Simulation summary

the Bethe-Salpeter equation (on r²SCAN's bands) predicts that Rb2TlAgF6 [Fm-3m] has a singlet–triplet energy gap ΔE_ST of 104.2 meV and a S_1 exciton binding energy (BSE) of 0.704 eV.
the Bethe-Salpeter equation (on r²SCAN's bands) gives SrGaH5 [Pnma] a singlet–triplet energy gap ΔE_ST of 239.5 meV, a S_1 exciton binding energy (BSE) of 0.771 eV and an energy difference ΔE between the first non-dark singlet state and the lowest singlet state of 8 meV.
the Bethe-Salpeter equation (on r²SCAN's bands) predicts that NaPdPCl6 [P-1] has a singlet–triplet energy gap ΔE_ST of 503.2 meV, a S_1 exciton binding energy (BSE) of 1.997 eV and an energy difference ΔE between the first non-dark singlet state and the lowest singlet state of 375 meV.
the Bethe-Salpeter equation (on r²SCAN's bands) gives GaSeBr [P2_1/c] a singlet–triplet energy gap ΔE_ST of 199.8 meV, a S_1 exciton binding energy (BSE) of 0.300 eV and a splitting between the lowest singlet and the lowest bright exciton of 35 meV.
the Bethe-Salpeter equation (on r²SCAN's bands) predicts that CsCu2Cl3 [Cmcm] has a singlet–triplet energy gap ΔE_ST of 212.0 meV, a S_1 exciton binding energy (BSE) of 0.924 eV and an energy difference ΔE between the first non-dark singlet state and the lowest singlet state of 0.000 meV.
the Bethe-Salpeter equation (on r²SCAN's bands) predicts that Na2MgH4 [I4/mmm] has a singlet–triplet energy gap ΔE_ST of 332.8 meV, a S_1 exciton binding energy (BSE) of 0.970 eV and an energy difference ΔE between the first non-dark singlet state and the lowest singlet state of 262 meV.
the Bethe-Salpeter equation (on r²SCAN's bands) gives sodium trisilicate [P2_1/c] a singlet–triplet energy gap ΔE_ST of 179.8 meV, a S_1 exciton binding energy (BSE) of 1.190 eV, a splitting between the lowest singlet and the lowest bright exciton of 3 meV and an energy difference ΔE between the first non-dark singlet state and the lowest singlet state of 3 meV.